With GGA-PBEsol, we obtain for SnRhAgS4 [Imma, no. 74] a lowest optical phonon frequency at Γ (imaginary shown as negative) of 72.62 cm^-1.
With WC, we obtain for InYO3 [Cm, no. 8] (remark: doubtful: it includes the strain energy of another functional's geometry) an E_f of -2.7 eV atom⁻¹.